Calculations on Ge replacing Al at the 180° (10-10) DW in wurtzite-phase AlN (the zigzag inversion boundary IDB*, charge +1, one defect per 185 Å² of wall, wall moving held flat) with r²SCAN+rVV10 (remark: not checked against measurements; uncorrected for its images' field, which can attract the wall) yield a barrier for the wall to step through the defect (easier direction) of 6.050 eV, a barrier for the wall to step through the defect (harder direction) of 6.181 eV, a highest overall climb for the wall to pass the defect (easier direction) of 6.168 eV and a highest overall climb for the wall to pass the defect (harder direction) of 6.185 eV.

With PBEsol on r²SCAN+rVV10 geometries, we obtain for a proton bonded to O at the 180° domain wall on (100) in polar orthorhombic (Pca2₁) Hf<sub>0.5</sub>Zr<sub>0.5</sub>O<sub>2</sub> (with the tetragonal pattern kept and the polar layers in register, cations ordered in planes that alternate along c, charge +1, defect at (0.25, 0.75, 0.25) of the non-polar parent's cell, 3-fold O site, one defect per 51 Å² of wall, wall moving with oxygen staying in its cation tetrahedron) (remark: not checked against measurements; the fixed cell favours places midway through a step; depends on the cell's width; a lower path may be missing; uncorrected for its images' field, which can attract the wall) a barrier for the wall to step through the defect (easier direction) of 0.523 eV, a barrier for the wall to step through the defect (harder direction) of 0.557 eV, a highest overall climb for the wall to pass the defect (easier direction) of 0.548 eV and a highest overall climb for the wall to pass the defect (harder direction) of 0.557 eV.

Calculations on Li-site Mg at the (11-20) 180° domain boundary in R3c LiNbO<sub>3</sub> (the Y wall, charge +1, defect at (0.25, 0.25, 0.25) of the non-polar parent's rhombohedral cell, one defect per 82 Å² of wall) with HSE06 on r²SCAN+rVV10 geometries (remark: not checked against measurements; uncorrected for its images' field, which can attract the wall) yield a barrier for the wall to step through the defect (easier direction) of 0.445 eV, a barrier for the wall to step through the defect (harder direction) of 0.503 eV, a highest overall climb for the wall to pass the defect (easier direction) of 0.550 eV and a highest overall climb for the wall to pass the defect (harder direction) of 0.554 eV.

With r²SCAN+rVV10, we obtain for N_O at the 180° domain wall on (010) in polar orthorhombic HfO<sub>2</sub> (space group Pca2_1) (with the tetragonal pattern reversed and the polar layers in register, which is locally Pbca, charge -1, defect at (0.25, 0.75, 0.25) of the non-polar parent's cell, 3-fold O site, one defect per 53 Å² of wall, wall moving with oxygen crossing the cation plane) (remark: not checked against measurements; uncorrected for its images' field, which can attract the wall) a barrier for the wall to step through the defect (easier direction) of 0.817 eV, a barrier for the wall to step through the defect (harder direction) of 0.862 eV, a highest overall climb for the wall to pass the defect (easier direction) of 0.876 eV and a highest overall climb for the wall to pass the defect (harder direction) of 0.908 eV.

With r²SCAN on r²SCAN+rVV10 geometries, we obtain for Mg_Zr at the 180° domain wall on (010) in polar orthorhombic ZrO<sub>2</sub> (space group Pca2_1) (with the tetragonal pattern reversed and the polar layers in register, which is locally Pbca, charge -2, defect at (0, 0, 0) of the non-polar parent's cell, one defect per 54 Å² of wall, wall moving with oxygen crossing the cation plane) (remark: not checked against measurements; uncorrected for its images' field, which can attract the wall) a barrier for the wall to step through the defect (easier direction) of 0.774 eV, a barrier for the wall to step through the defect (harder direction) of 0.818 eV, a highest overall climb for the wall to pass the defect (easier direction) of 0.784 eV and a highest overall climb for the wall to pass the defect (harder direction) of 0.818 eV.

Calculations on Ce replacing Al at the 180° (11-20) DW in wurtzite-phase AlN (the armchair inversion boundary, charge +1, one defect per 107 Å² of wall, wall moving held flat) with r²SCAN on r²SCAN+rVV10 geometries (remark: not checked against measurements; uncorrected for its images' field, which can attract the wall) yield a barrier for the wall to step through the defect (easier direction) of 1.597 eV, a barrier for the wall to step through the defect (harder direction) of 1.597 eV, a highest overall climb for the wall to pass the defect (easier direction) of 2.126 eV and a highest overall climb for the wall to pass the defect (harder direction) of 2.145 eV.

Calculations on B in place of Al at the 180° domain wall on (21-30) in wurtzite AlN (an IDB* with a kink every 2½ cells, whose step moves those kinks, at +2% biaxial strain across the polar axis, charge 0, one defect per 82 Å² of wall) with PBEsol on r²SCAN+rVV10 geometries (remark: not checked against measurements) yield a barrier for the wall to step through the defect (easier direction) of 0.625 eV, a barrier for the wall to step through the defect (harder direction) of 0.630 eV, a highest overall climb for the wall to pass the defect (easier direction) of 0.877 eV, a highest overall climb for the wall to pass the defect (harder direction) of 0.878 eV and a barrier for the same area of wall without the defect of 0.752 eV.

Calculations on Ti_Hf at the 180° domain wall on (010) in polar orthorhombic HfO<sub>2</sub> (space group Pca2_1) (with the tetragonal pattern kept and the polar layers in register, charge 0, defect at (0, 0, 0) of the non-polar parent's cell, one defect per 53 Å² of wall, wall moving with oxygen staying in its cation tetrahedron) with LDA on r²SCAN+rVV10 geometries (remark: not checked against measurements) yield a barrier for the wall to step through the defect (easier direction) of 0.228 eV, a barrier for the wall to step through the defect (harder direction) of 0.269 eV, a highest overall climb for the wall to pass the defect (easier direction) of 0.376 eV, a highest overall climb for the wall to pass the defect (harder direction) of 0.378 eV and a barrier for the same area of wall without the defect of 0.191 eV.

With r²SCAN+rVV10, we obtain for Gd_Hf at the 180° domain wall on (010) in polar orthorhombic Hf<sub>0.5</sub>Zr<sub>0.5</sub>O<sub>2</sub> (space group Pca2_1) (with the tetragonal pattern reversed and the polar layers in register, which is locally Pbca, cations ordered in planes that alternate along c, charge -1, defect at (0, 0, 0) of the non-polar parent's cell, one defect per 53 Å² of wall, wall moving with oxygen crossing the cation plane) (remark: not checked against measurements; uncorrected for its images' field, which can attract the wall) a barrier for the wall to step through the defect (easier direction) of 0.801 eV, a barrier for the wall to step through the defect (harder direction) of 0.857 eV, a highest overall climb for the wall to pass the defect (easier direction) of 0.814 eV and a highest overall climb for the wall to pass the defect (harder direction) of 0.865 eV.

Calculations on Yb in place of Li at the 180° domain wall on (11-20) in R3c LiNbO3 (the Y wall, charge +2, defect at (0.25, 0.25, 0.25) of the non-polar parent's rhombohedral cell, one defect per 82 Å² of wall) with r²SCAN on r²SCAN+rVV10 geometries (remark: not checked against measurements; uncorrected for its images' field, which can attract the wall) yield a barrier for the wall to step through the defect (easier direction) of 0.212 eV, a barrier for the wall to step through the defect (harder direction) of 0.213 eV, a highest overall climb for the wall to pass the defect (easier direction) of 0.300 eV and a highest overall climb for the wall to pass the defect (harder direction) of 0.321 eV.

With PBEsol on r²SCAN+rVV10 geometries, we obtain for Y_Zr at the 180° domain wall on (100) in polar orthorhombic ZrO<sub>2</sub> (space group Pca2_1) (with the tetragonal pattern reversed and the polar layers in register, charge -1, defect at (0, 0, 0) of the non-polar parent's cell, one defect per 51 Å² of wall, wall moving with oxygen crossing the cation plane) (remark: not checked against measurements; uncorrected for its images' field, which can attract the wall) a barrier for the wall to step through the defect (easier direction) of 0.034 eV, a barrier for the wall to step through the defect (harder direction) of 0.160 eV, a highest overall climb for the wall to pass the defect (easier direction) of 0.198 eV and a highest overall climb for the wall to pass the defect (harder direction) of 0.213 eV.

With r²SCAN on r²SCAN+rVV10 geometries, we obtain for a vacant O site at the 180° domain wall lying in the (010) plane of the polar o-phase (Pca2₁) of HfO<sub>2</sub> (with the tetragonal pattern reversed and the polar layers in register, which is locally Pbca, charge +2, defect at (0.25, 0.75, 0.25) of the non-polar parent's cell, 3-fold O site, one defect per 106 Å² of wall, wall moving with oxygen crossing the cation plane) (remark: not checked against measurements; uncorrected for its images' field, which can attract the wall) a barrier for the wall to step through the defect (easier direction) of 1.502 eV, a barrier for the wall to step through the defect (harder direction) of 1.585 eV, a highest overall climb for the wall to pass the defect (easier direction) of 1.950 eV and a highest overall climb for the wall to pass the defect (harder direction) of 1.951 eV.

Calculations on paired Sc_Ga and V_N at the 180° DW on (21-30) in wz-GaN (an IDB* with a kink every 2½ cells, whose step moves those kinks, charge +1, defect at (0.333, 0.667, 0) and (0.333, 0.667, -0.5) of the non-polar parent's cell, one defect per 87 Å² of wall) with HSE06 on r²SCAN+rVV10 geometries (remark: not checked against measurements; uncorrected for its images' field, which can attract the wall) yield a barrier for the wall to step through the defect (easier direction) of 0.568 eV, a barrier for the wall to step through the defect (harder direction) of 0.583 eV, a highest overall climb for the wall to pass the defect (easier direction) of 1.561 eV and a highest overall climb for the wall to pass the defect (harder direction) of 1.573 eV.

Calculations on Sc replacing Al at the 180° (10-10) DW in wurtzite-phase AlN (the zigzag inversion boundary IDB*, at +2% biaxial strain across the polar axis, charge 0, one defect per 93 Å² of wall, wall moving held flat) with PBEsol on r²SCAN+rVV10 geometries (remark: not checked against measurements) yield a barrier for the wall to step through the defect (easier direction) of 2.177 eV, a barrier for the wall to step through the defect (harder direction) of 2.328 eV, a highest overall climb for the wall to pass the defect (easier direction) of 2.422 eV, a highest overall climb for the wall to pass the defect (harder direction) of 2.434 eV and a barrier for the same area of wall without the defect of 2.288 eV.

With LDA on r²SCAN+rVV10 geometries, we obtain for a proton bound to O at the 180° domain wall on (100) in tetragonal BaTiO3 (with a and b clamped to SrTiO3, charge +1, defect at (0.5, 0.5, 0) of the non-polar parent's cell, one defect per 65 Å² of wall, wall moving held flat) (remark: not checked against measurements; uncorrected for its images' field, which can attract the wall; may not be converged with the cell's length) a barrier for the wall to step through the defect (easier direction) of 0.170 eV, a barrier for the wall to step through the defect (harder direction) of 0.182 eV, a highest overall climb for the wall to pass the defect (easier direction) of 0.381 eV and a highest overall climb for the wall to pass the defect (harder direction) of 0.381 eV.

With r²SCAN+rVV10, we obtain for Fe in place of Al at the 180° domain wall on (21-30) in wurtzite AlN (an IDB* with a kink every 2½ cells, whose step moves those kinks, charge 0, one defect per 82 Å² of wall) (remark: not checked against measurements) a barrier for the wall to step through the defect (easier direction) of 0.944 eV, a barrier for the wall to step through the defect (harder direction) of 0.946 eV, a highest overall climb for the wall to pass the defect (easier direction) of 1.105 eV, a highest overall climb for the wall to pass the defect (harder direction) of 1.118 eV and a barrier for the same area of wall without the defect of 1.025 eV.

With LDA on r²SCAN+rVV10 geometries, we obtain for H in place of O at the 180° domain wall on (010) in polar orthorhombic (Pca21) HfO2 (with the tetragonal pattern reversed and the polar layers in register, which is locally Pbca, charge +1, defect at (0.25, 0.75, 0.25) of the non-polar parent's cell, 3-fold O site, one defect per 53 Å² of wall, wall moving with oxygen crossing the cation plane) (remark: not checked against measurements; uncorrected for its images' field, which can attract the wall) a barrier for the wall to step through the defect (easier direction) of 0.790 eV, a barrier for the wall to step through the defect (harder direction) of 0.869 eV, a highest overall climb for the wall to pass the defect (easier direction) of 0.977 eV and a highest overall climb for the wall to pass the defect (harder direction) of 0.979 eV.

With r²SCAN+rVV10, we obtain for Gd in place of Zr at the 180° domain wall on (010) in polar orthorhombic (Pca21) ZrO2 (with the tetragonal pattern kept and the polar layers in register, charge -1, defect at (0, 0, 0) of the non-polar parent's cell, one defect per 54 Å² of wall, wall moving with oxygen staying in its cation tetrahedron) (remark: not checked against measurements; the wall slides freely from some places; uncorrected for its images' field, which can attract the wall) a barrier for the wall to step through the defect (easier direction) of 0.081 eV, a barrier for the wall to step through the defect (harder direction) of 0.198 eV, a highest overall climb for the wall to pass the defect (easier direction) of 0.272 eV and a highest overall climb for the wall to pass the defect (harder direction) of 0.342 eV.

Calculations on W in place of Nb at the 180° domain wall on (11-20) in R3c LiNbO3 (the Y wall, charge +1, defect at (0.5, 0.5, 0.5) of the non-polar parent's rhombohedral cell, one defect per 82 Å² of wall) with PBEsol on r²SCAN+rVV10 geometries (remark: not checked against measurements; uncorrected for its images' field, which can attract the wall) yield a barrier for the wall to step through the defect (easier direction) of 0.156 eV, a barrier for the wall to step through the defect (harder direction) of 0.157 eV, a highest overall climb for the wall to pass the defect (easier direction) of 0.227 eV and a highest overall climb for the wall to pass the defect (harder direction) of 0.229 eV.

With r²SCAN+rVV10, we obtain for B replacing Ga at the 180° (21-30) DW in wurtzite-phase GaN (an IDB* with a kink every 2½ cells, whose step moves those kinks, charge 0, one defect per 87 Å² of wall) (remark: not checked against measurements) a barrier for the wall to step through the defect (easier direction) of 0.959 eV, a barrier for the wall to step through the defect (harder direction) of 0.960 eV, a highest overall climb for the wall to pass the defect (easier direction) of 1.399 eV, a highest overall climb for the wall to pass the defect (harder direction) of 1.400 eV and a barrier for the same area of wall without the defect of 1.138 eV.

With r²SCAN on r²SCAN+rVV10 geometries, we obtain for a vacant O site at the 180° domain wall lying in the (100) plane of the polar o-phase (Pca2₁) of Hf<sub>0.5</sub>Zr<sub>0.5</sub>O<sub>2</sub> (with the tetragonal pattern kept and the polar layers in register, cations ordered in planes that alternate along c, charge 0, defect at (0.25, 0.75, 0.25) of the non-polar parent's cell, 3-fold O site, one defect per 51 Å² of wall, wall moving with oxygen staying in its cation tetrahedron) (remark: not checked against measurements; the wall slides freely from some places; the fixed cell favours places midway through a step; depends on the cell's width) a barrier for the wall to step through the defect (easier direction) of 0.058 eV, a barrier for the wall to step through the defect (harder direction) of 0.069 eV, a highest overall climb for the wall to pass the defect (easier direction) of 0.426 eV and a highest overall climb for the wall to pass the defect (harder direction) of 0.447 eV.

Calculations on Al_Hf at the 180° domain wall on (010) in polar orthorhombic HfO<sub>2</sub> (space group Pca2_1) (with the tetragonal pattern reversed and the polar layers in register, which is locally Pbca, at -2% biaxial strain across the polar axis, charge -1, defect at (0, 0, 0) of the non-polar parent's cell, one defect per 52 Å² of wall, wall moving with oxygen crossing the cation plane) with r²SCAN+rVV10 (remark: not checked against measurements; uncorrected for its images' field, which can attract the wall) yield a barrier for the wall to step through the defect (easier direction) of 0.591 eV, a barrier for the wall to step through the defect (harder direction) of 0.810 eV, a highest overall climb for the wall to pass the defect (easier direction) of 0.954 eV and a highest overall climb for the wall to pass the defect (harder direction) of 0.963 eV.

With LDA on r²SCAN+rVV10 geometries, we obtain for Gd in place of Hf at the head-to-tail 90° domain wall on (011) in polar orthorhombic (Pca21) HfO2 (a twin that exchanges b and c, by the operation (a,c,b), charge -1, defect at (0.5, 0.5, 0) of the non-polar parent's cell, one defect per 74 Å² of wall, wall moving with oxygen staying in its cation tetrahedron) (remark: not checked against measurements; the periodic cell distorts the wall's potential step; the wall slides freely from some places; uncorrected for its images' field, which can attract the wall) a barrier for the wall to step through the defect (easier direction) of 0.015 eV, a barrier for the wall to step through the defect (harder direction) of 0.171 eV, a highest overall climb for the wall to pass the defect (easier direction) of 0.280 eV and a highest overall climb for the wall to pass the defect (harder direction) of 0.311 eV.

Calculations on Ta_Hf at the 180° domain wall on (100) in polar orthorhombic Hf<sub>0.5</sub>Zr<sub>0.5</sub>O<sub>2</sub> (space group Pca2_1) (with the tetragonal pattern reversed and the polar layers in register, cations ordered in planes that alternate along c, charge +1, defect at (0, 0, 0) of the non-polar parent's cell, one defect per 51 Å² of wall, wall moving with oxygen crossing the cation plane) with HSE06 on r²SCAN+rVV10 geometries (remark: not checked against measurements; uncorrected for its images' field, which can attract the wall) yield a barrier for the wall to step through the defect (easier direction) of 0.164 eV, a barrier for the wall to step through the defect (harder direction) of 0.235 eV, a highest overall climb for the wall to pass the defect (easier direction) of 0.196 eV and a highest overall climb for the wall to pass the defect (harder direction) of 0.235 eV.

Calculations on Al replacing Ga at the 180° (21-30) DW in wurtzite-phase GaN (an IDB* with a kink every 2½ cells, whose step moves those kinks, charge 0, one defect per 87 Å² of wall) with r²SCAN+rVV10 (remark: not checked against measurements) yield a barrier for the wall to step through the defect (easier direction) of 1.275 eV, a barrier for the wall to step through the defect (harder direction) of 1.275 eV, a highest overall climb for the wall to pass the defect (easier direction) of 1.275 eV, a highest overall climb for the wall to pass the defect (harder direction) of 1.275 eV and a barrier for the same area of wall without the defect of 1.138 eV.

Calculations on Nb-site V at the (11-20) 180° domain boundary in R3c LiNbO<sub>3</sub> (the Y wall, charge 0, defect at (0.5, 0.5, 0.5) of the non-polar parent's rhombohedral cell, one defect per 82 Å² of wall) with LDA on r²SCAN+rVV10 geometries (remark: not checked against measurements) yield a barrier for the wall to step through the defect (easier direction) of 0.209 eV, a barrier for the wall to step through the defect (harder direction) of 0.209 eV, a highest overall climb for the wall to pass the defect (easier direction) of 0.317 eV, a highest overall climb for the wall to pass the defect (harder direction) of 0.319 eV and a barrier for the same area of wall without the defect of 0.141 eV.

With PBEsol on r²SCAN+rVV10 geometries, we obtain for tetragonal PbTiO<sub>3</sub> with an oxygen vacancy at a 180° domain wall on the (100) plane (with a and b clamped to SrTiO3, charge +2, defect at (0.5, 0.5, 0) of the non-polar parent's cell, one defect per 65 Å² of wall, wall moving held flat) (remark: not checked against measurements; the defect partly reverses its neighbours; uncorrected for its images' field, which can attract the wall) a barrier for the wall to step through the defect (easier direction) of 0.193 eV, a barrier for the wall to step through the defect (harder direction) of 0.193 eV, a highest overall climb for the wall to pass the defect (easier direction) of 0.539 eV and a highest overall climb for the wall to pass the defect (harder direction) of 0.541 eV.

With r²SCAN+rVV10, we obtain for Nd replacing Al at the 180° (11-20) DW in wurtzite-phase AlN (the armchair inversion boundary, charge 0, one defect per 107 Å² of wall, wall moving held flat) (remark: not checked against measurements) a barrier for the wall to step through the defect (easier direction) of 1.862 eV, a barrier for the wall to step through the defect (harder direction) of 1.862 eV, a highest overall climb for the wall to pass the defect (easier direction) of 2.239 eV, a highest overall climb for the wall to pass the defect (harder direction) of 2.239 eV and a barrier for the same area of wall without the defect of 2.042 eV.

With r²SCAN+rVV10, we obtain for Yb_Hf at the 180° domain wall on (010) in polar orthorhombic Hf<sub>0.5</sub>Zr<sub>0.5</sub>O<sub>2</sub> (space group Pca2_1) (with the tetragonal pattern reversed and the polar layers in register, which is locally Pbca, cations ordered in planes that alternate along c, charge -1, defect at (0, 0, 0) of the non-polar parent's cell, one defect per 53 Å² of wall, wall moving with oxygen crossing the cation plane) (remark: not checked against measurements; uncorrected for its images' field, which can attract the wall) a barrier for the wall to step through the defect (easier direction) of 0.828 eV, a barrier for the wall to step through the defect (harder direction) of 0.859 eV, a highest overall climb for the wall to pass the defect (easier direction) of 0.828 eV and a highest overall climb for the wall to pass the defect (harder direction) of 0.859 eV.

Calculations on Ta in place of Hf paired with N in place of O at the 180° domain wall on (010) in polar orthorhombic (Pca21) HfO2 (with the tetragonal pattern reversed and the polar layers in register, which is locally Pbca, charge 0, defect at (0, 0, 0) and (0.25, -0.25, -0.25) of the non-polar parent's cell, 3-fold O site, one defect per 53 Å² of wall, wall moving with oxygen crossing the cation plane) with LDA on r²SCAN+rVV10 geometries (remark: not checked against measurements) yield a barrier for the wall to step through the defect (easier direction) of 0.832 eV, a barrier for the wall to step through the defect (harder direction) of 1.153 eV, a highest overall climb for the wall to pass the defect (easier direction) of 0.848 eV, a highest overall climb for the wall to pass the defect (harder direction) of 1.225 eV and a barrier for the same area of wall without the defect of 0.840 eV.

Calculations on N_O at the 180° domain wall on (110) in polar orthorhombic Hf<sub>0.5</sub>Zr<sub>0.5</sub>O<sub>2</sub> (space group Pca2_1) (with the tetragonal pattern reversed and the polar layers in register, cations ordered in planes that alternate along c, charge -1, defect at (0.25, 0.25, 0.25) of the non-polar parent's cell, 4-fold O site, one defect per 74 Å² of wall, wall moving with oxygen crossing the cation plane) with PBEsol on r²SCAN+rVV10 geometries (remark: not checked against measurements; depends on the cell's width; uncorrected for its images' field, which can attract the wall) yield a barrier for the wall to step through the defect (easier direction) of 0.119 eV, a barrier for the wall to step through the defect (harder direction) of 0.318 eV, a highest overall climb for the wall to pass the defect (easier direction) of 0.406 eV and a highest overall climb for the wall to pass the defect (harder direction) of 0.430 eV.

Calculations on Zr-for-Ti substitution at the (100) 180° domain wall of tetragonal PbTiO<sub>3</sub> (with a and b clamped to SrTiO3, charge 0, defect at (0.5, 0.5, 0.5) of the non-polar parent's cell, one defect per 65 Å² of wall, wall moving held flat) with PBEsol on r²SCAN+rVV10 geometries (remark: not checked against measurements) yield a barrier for the wall to step through the defect (easier direction) of 0.227 eV, a barrier for the wall to step through the defect (harder direction) of 0.228 eV, a highest overall climb for the wall to pass the defect (easier direction) of 0.383 eV, a highest overall climb for the wall to pass the defect (harder direction) of 0.384 eV and a barrier for the same area of wall without the defect of 0.317 eV.